With HSE06, we obtain for Cd$_{Ga}$ in AlGaSb$_{2}$ [No. 115] (an ordered alloy) a distance between Cd and its nearest neighbor Sb in the 0 charge state of 2.75 Å, a displacement of Cd from the lattice site in charge state 0 of 0.01 Å, a distance between Cd and its nearest neighbor Sb in the -1 charge state of 2.76 Å and a displacement of Cd from the lattice site in charge state -1 of 0.01 Å.